| compound | space group | case | theory | remark | energy of formation [eV] |
|---|---|---|---|---|---|
| Sn2CaS5 | Pmmn | neutral interstitial tin, supercell size: 32 atoms, reference: pure elements | optB86b-vdW | doubtful: it includes the strain energy of another functional's geometry | -0.47 |
| Zn9Hf2La | R-3m | neutral vacancy on the zinc sublattice (site 2 of 3), supercell size: 36 atoms, reference: pure elements | HSE06 | doubtful: it includes the strain energy of another functional's geometry | 0.74 |
| GaV3C2 | P63/mmc | neutral vacancy on the vanadium sublattice (6-fold site), supercell size: 48 atoms, reference: pure elements | r2SCAN | - | 4.98 |
| Rh2La3C2N3 | I4/mmm | neutral vacancy on the lanthanum sublattice (6-fold site), supercell size: 50 atoms, reference: pure elements | PBEsol | - | 3.96 |
| Ge9Si5 | Cm | neutral vacancy on the germanium sublattice (site 1 of 9), 42-site supercell, μ_Si at the Si-rich limit | HSE06 | doubtful: it includes the strain energy of another functional's geometry | 3.44 |
| ZnAu7Sr2 | P-4m2 | neutral vacancy on the strontium sublattice, supercell size: 30 atoms, reference: pure elements | HSE06 | doubtful: it includes the strain energy of another functional's geometry | 3.32 |
| Sn2Ni | Fm-3m | neutral tin-on-nickel antisite, 24-site supercell, μ_Sn at the Sn-rich limit | HSE06 | doubtful: it includes the strain energy of another functional's geometry | 2.54 |
| Ga2Pt4Sr | P42/mnm | neutral vacancy on the strontium sublattice, supercell size: 28 atoms, reference: pure elements | r2SCAN | - | 3.06 |
| AlGaSe3 | R3c | neutral vacancy on the gallium sublattice, supercell size: 30 atoms, reference: pure elements | WC | doubtful: it includes the strain energy of another functional's geometry | 3.20 |
| V2MgP2O10 | C2/m | neutral vacancy on the oxygen sublattice (site 1 of 4), supercell size: 30 atoms, reference: pure elements | PBEsol | - | 4.34 |
| Sn3Si4C3 | P1 | neutral C vacancy (site 3 of 3), 30-atom cell, from the pure elements | r²SCAN+D3(BJ)-ATM | - | 1.02 |
| cubic hafnium(IV) nitride | - | neutral hydrogen interstitial, 28-site supercell, μ_N at the N-rich limit | SCAN | doubtful: it includes the strain energy of another functional's geometry | 2.40 |
| Mg3Cd3S4Te2 | P3m1 | neutral Cd vacancy (next to 3 S and 1 Te), 48-atom cell, from the pure elements | r2SCAN | - | 3.08 |
| SnW3S7Se | P3m1 | neutral vacancy on the sulfur sublattice (site 3 of 7), supercell size: 36 atoms, reference: pure elements | rVV10 | doubtful: the cells may differ in a second way, such as a distortion that only some of them made, so their differences needn't come from the stated change | -1.13 |
| Ta6PtSn | Pm-3 | neutral Sn-on-Pt antisite, 32-atom cell, from the pure elements | SevenNet-0 (machine-learned potential) | - | 1.29 |
| InClBr2 | C2 | neutral chlorine-on-bromine antisite (site 1 of 2), supercell size: 32 atoms, reference: pure elements | PBEsol+D3(BJ) | doubtful: it includes the strain energy of another functional's geometry | -0.14 |
| Sn2CdPb2S5 | C2/m | neutral interstitial sulfur, supercell size: 30 atoms, reference: pure elements | PET-OMAD-S (machine-learned potential) | - | 1.02 |
| Ga2In4Se5S | P3m1 | neutral sulfur-on-selenium antisite (site 2 of 5), supercell size: 36 atoms, reference: pure elements | PET-OMAD-S+D3(BJ) (machine-learned potential) | - | -0.36 |
| Sn5Ge2Si5 | P1 | neutral vacancy on the germanium sublattice (next to 2 Si and 2 Sn), supercell size: 24 atoms, reference: pure elements | PET-OMAD-S (machine-learned potential) | - | 1.66 |
| Sn3AuCa3Ge2 | P31m | neutral vacancy on the tin sublattice, supercell size: 27 atoms, reference: pure elements | MACE-MPA-0 (machine-learned potential) | - | 0.46 |
| Sn5AlMn6Zr | P-6m2 | neutral zirconium-on-tin antisite (site 1 of 4), supercell size: 39 atoms, reference: pure elements | r2SCAN | doubtful: it includes the strain energy of another functional's geometry | -0.31 |
| Al7CuNiPt3 | Amm2 | neutral vacancy on the platinum sublattice (next to 7 Al and 1 Ni), supercell size: 24 atoms, reference: pure elements | MACE-MPA-0 (machine-learned potential) | - | 3.21 |
| zirconium tritelluride (ZrTe3) | - | neutral vacancy on the zirconium sublattice in a sheet, 32-site supercell, μ_Te at the Te-rich limit | HSE06 | doubtful: it includes the strain energy of another functional's geometry | 1.63 |
| Mg2LaPt2 | P4/mmm | neutral Mg vacancy, 30-atom cell, from the pure elements | r2SCAN | - | 1.54 |